| compound | space group | experiment | theory | r2SCAN-calculated ε_inf |
|---|---|---|---|---|
| In2Mg5Se8 | P-3m1, trigonal | - | DFT-r2SCAN | 6.10 |
| Ta3SeI3Br4 | P3m1 | - | DFT-r2SCAN | 6.99 |
| ZnMg3Te4 | Pmn21, orthorhombic | - | DFT-r2SCAN | 5.52 |
| Ba3Sm2WO9 | Immm | - | DFT-r2SCAN | 4.34 |
| CuYCaSe3 | Cmcm, orthorhombic | - | DFT-r2SCAN | 7.07 |
| CuAg2NaTe2 | C2/m, monoclinic | - | DFT-r2SCAN | 8.38 |
| Zn4CaO5 | P3m1, trigonal | - | DFT-r2SCAN | 4.11 |
| SnCdCu2Te3Se | Cm, monoclinic | - | DFT-r2SCAN | 15.33 |
| W3HfCs2O12 | R-3m, rhombohedral | - | DFT-r2SCAN | 4.84 |
| defect chalcopyrite zinc gallium telluride | I-4, tetragonal | - | DFT-r2SCAN | 9.07 |
| Ca4Sb2O9 | P-3c1, trigonal | - | DFT-r2SCAN | 3.43 |
| Ga4GeSb2Te | I-42m | - | DFT-r2SCAN | 14.49 |
| In2ZnAg2S5 | Cm, monoclinic | - | DFT-r2SCAN | 6.49 |
| Nb3LiCl8 | Cmce, orthorhombic | - | DFT-r2SCAN | 4.27 |
| GaMgCuTe3 | Cm, monoclinic | - | DFT-r2SCAN | 8.78 |
| GaBiO3 | Pcca, orthorhombic | - | DFT-r2SCAN | 4.78 |
| Zn2GeSiN4 | P21, monoclinic | - | DFT-r2SCAN | 5.09 |
| cinnabar (mercury sulfide) | - | electronic permittivity 6.3 (α, in the basal plane) | DFT-r2SCAN | 7.63 |
| KCu2NbS4 | Ama2 | - | DFT-r2SCAN | 5.01 |
| aluminum chloride (AlCl3) | C2/m, monoclinic | - | DFT-r2SCAN | 2.85 |
| ZnIO4H | Cc, monoclinic | - | DFT-r2SCAN | 3.34 |
| KLi2PS4 | I-42m | - | DFT-r2SCAN | 3.90 |
| CaAl2As2O7 | R32 | - | DFT-r2SCAN | 3.03 |
| LiGeSbSe3 | P21/c, monoclinic | - | DFT-r2SCAN | 17.44 |
| low kalsilite (AlKSiO4) | - | - | DFT-r2SCAN | 2.36 |
| 1:2 ordered perovskite barium magnesium niobate | - | - | DFT-r2SCAN | 4.49 |
| SnCdAg2Te4 | I-42m, tetragonal | - | DFT-r2SCAN | 12.32 |
| AgKSe | P4/nmm, tetragonal | - | DFT-r2SCAN | 5.51 |
| Pb3BaO4 | P-62c, hexagonal | - | DFT-r2SCAN | 5.47 |
| monoclinic strontium orthosilicate | - | - | DFT-r2SCAN | 3.07 |
| InZn3CuS5 | P1, triclinic | - | DFT-r2SCAN | 6.23 |
| potassium trifluoromethoxide (KCOF3) | P21/c, monoclinic | - | DFT-r2SCAN | 1.98 |